Calculated properties

formula & case & method & remark & result \\
\hline
bare TiN(100) & Sn atom (bonded to 4 Cl) of intact adsorbed SnCl4, coverage 0.86 per nm² & r2SCAN on r2SCAN+rVV10 geometries & - & Bader charge of Sn (ground state) 1.26 e; Bader charge of Sn (with the core hole, counting its charge) 1.21 e; adsorbate's gain of Bader electrons with the core hole (which overstates the charge transfer) 0.87 \\
an extra Sn atom in amorphous Ru50Zr50 & relaxed from the largest voids, mean over sites & r²SCAN & a learned potential made the glass & Bader charge of Sn (at the easiest hop's saddle) -0.55 e; Bader volume of Sn (at the easiest hop's saddle) 23.7 Å³; magnetic moment of Sn (at the easiest hop's saddle) 0 μB; distance from Sn to its nearest atom (at the easiest hop's saddle) 2.64 Å \\